First-principles data

hexagonal MgCdC₁₂ [P6/mmm]; DFT (r2SCAN) (remark: doubtful: it includes the strain energy of another functional's geometry); heat of formation 0.09 eV atom⁻¹
tetragonal potassium palladium(II) chloride (K₂PdCl₄) [P4/mmm]; PET-MAD-S 1.6 (machine-learned potential); heat of formation -1.64 eV atom⁻¹ [measured: formation enthalpy = -259 kcal/mol]
trigonal GeBi₂Sb₂Te₇ [P3m1]; PET-OMat-S (machine-learned potential) (remark: doubtful: it includes the strain energy of another functional's geometry); heat of formation -0.16 eV atom⁻¹
cubic GeSiO₃ [Pm3̄m]; DFT-PBEsol; heat of formation -1.85 eV atom⁻¹